First-principles data

Within PBEsol, triclinic K4In3GaS8 (P1, no. 1) is found to have a cell volume per atom of 27.2 Å³/atom. Within HSE12+SOC, the (11-20) surface of Li4SrBi2 (R-3m) (9.5 Å film) (remark: doubtful: it includes the strain energy of another functional's geometry) is found to have a surface formation energy of 0.59 J/m². Within vdW-DF3-opt2, the (100) surface of WPtAu (P4/nmm) (9.7 Å film) is found to have a calculated VBM–CBM gap of 0.00 eV. Sb_{Se} in tetragonal Cd2SnSe4 (I-42m, no. 121) (1 in 20) was studied in GAM, where its calculated maximum gap around the Fermi energy equals 0.403 eV and its calculated E_LUMO − E_HOMO equals 0.403 eV. Zr4Se3S (I4mm) was studied in HSEsol, where its DOS within ~0.4 eV of EF equals 0.415 states/eV per atom. Mn substituting for Cu in HoCu2In (Fm-3m) (1 in 16) was studied in PBEsol (remark: doubtful: the cells may be in different spin or electronic states, so their differences needn't come from the stated change), where its substitution energy E_sub equals 0.74 eV. The (11-20) surface of Hf2GaC (R-3m) (4.9 Å film) was studied in r2SCAN+SOC, where its calculated VBM–CBM gap equals 0.00 eV. Within r2SCAN+D3(BJ)-ATM, Cl substituting for Br in rock-salt AgBr (Fm-3m) (1 in 16) is found to have a substitution energy E_sub of -0.15 eV.